cesium dichloroiodide (CsICl2) in No. 166, (11-20) facet, thickness t = 9.0 Å by PBEsol => electron affinity 3.59 eV
yttrium niobate (YNbO4) in No. 4, (100) facet, thickness t = 5.2 Å by PBE => electron affinity 3.99 eV